First-principles data

- InPt2Np2 (P4/mbm), (100) surface plane, 7.6 Å film: DFT (PBEsol) density of states N(E) averaged over approximately EF ± 0.2 eV 3.021 states/eV per atom, degree of spin polarisation around EF 78.30 %, largest local spin magnetic moment μ_spin 3.981 Bohr magnetons
- ε-titanium monoxide, Pt replacing Ti (6-fold site), 1 in 18: hybrid DFT (HSE06) energy of substitution 6.8 eV
- Al4Ni3Co2Ti (P4mm), Ge replacing Al (site 3 of 4), 1 in 16: hybrid DFT (HSE06) energy of substitution 1.0 eV
- MoTaV2S8 (P-6m2), Cl replacing S (site 4 of 4), 1 in 24: DFT (LDA) density of states N(E) averaged over approximately EF ± 0.4 eV 0.449 states/eV per atom, degree of spin polarisation around EF -12.60 %, net spin magnetization integrated over the cell 4.331 Bohr magnetons, largest local spin magnetic moment μ_spin 0.764 Bohr magnetons
- MoTaTi2Si4 (Pmm2): MGGAC density of states N(E) averaged over approximately EF ± 0.4 eV 0.475 states/eV per atom
- In4Pd5Pt4 (P-1), neutral missing Pd atom (site 3 of 3), 26-atom cell: DFT (PBEsol) density of states N(E) averaged over approximately EF ± 0.4 eV 0.443 states/eV per atom
- Ga4Cr3 (C2/m), Sb replacing Cr (next to 5 Cr and 7 Ga), 1 in 18: DFT (r2SCAN) degree of spin polarisation around EF 3.63 %, net spin magnetization integrated over the cell 56.75 Bohr magnetons, largest local spin magnetic moment μ_spin 3.589 Bohr magnetons
- Fe2CrV (F-43m): AM05 density of states N(E) averaged over approximately EF ± 0.2 eV 1.174 states/eV per atom, degree of spin polarisation around EF 42.34 %, largest local spin magnetic moment μ_spin 1.821 Bohr magnetons
- Zn2Au2LaMg (P-3m1), (11-20) surface plane, 6.7 Å film: DFT (PBEsol) surface energy σ 1.1 J m-2
- HgIn4Te3 (P2/c), Bi replacing Te (site 2 of 3), 1 in 12: DFT (r2SCAN) a-axis lattice constant 7.605 Å, unit-cell parameter b 8.816 Å, c lattice constant 7.599 Å, mean distance between the dopant and its 6 nearest neighbours 3.118 Å, change in cell volume per atom 0.006 %
- MgGa (Cmcm), (010) surface, 9.8 Å film: DFT (r2SCAN) work function Φ 3.7 eV
- SnRh6Mg5 (C2/m), neutral missing Rh atom (next to 6 Mg and 2 Sn), 36-atom cell, from the pure elements: DFT (PBEsol) E_form 1.1 eV
- Rh3Ta (R-3m), (0001) surface plane, 17.7 Å film: DFT (r2SCAN) mean nearest-neighbour distance 2.652 Å, film thickness t from the outermost nuclear positions 15.48 Å, shortest interatomic contact 2.587 Å
- VNb2TaZr2N2 (I4mm): vdW-DF density of states N(E) averaged over approximately EF ± 0.4 eV 0.778 states/eV per atom
- NbTiCN (I41md), (110) surface plane, 6.1 Å film: DFT (PBEsol) work function Φ 3.8 eV
- Bi5Ba8Te (I-4), P replacing Bi (site 2 of 2), 1 in 10: hybrid DFT (HSE06) (remark: doubtful: it includes the strain energy of another functional's geometry) energy of substitution 0.2 eV
- In3ZrHf3 (P63/m), neutral Zr interstitial, 28-atom cell: DFT (r2SCAN) density of states N(E) averaged over approximately EF ± 0.4 eV 0.671 states/eV per atom
- Fe5Si (P4/mmm), (101) surface, 10.6 Å film: DFT (r2SCAN) total magnetic moment per atom 2.1 μB/atom
- LaIr (P63/mmc), (10-10) surface, 15.4 Å film: r2SCAN+SOC surface energy σ 1.0 J m-2
- ordered Hf0.25Ti0.75Zn (P4/mmm), neutral Hf antisite on the Ti site (site 1 of 2), 32-atom cell, from the pure elements: hybrid DFT (HSE06) (remark: doubtful: it includes the strain energy of another functional's geometry) E_form 0.0 eV
- Co5Te6, (10-11)-oriented slab, about 11 Å thick: N12 theoretical energy band gap 0.0 eV
- Sr6N2BiSb (Fm-3m), neutral N vacancy, 30-atom cell, from the pure elements: MACE-MPA-0 (machine-learned potential) E_form 2.2 eV
- Fe2ScSiC (Cmcm): SevenNet-l3i5 (machine-learned potential) bulk modulus K 163 GPa
- AlScYMg (F-43m): PET-OMAD-S (machine-learned potential) mean atomic volume 22 Å³/atom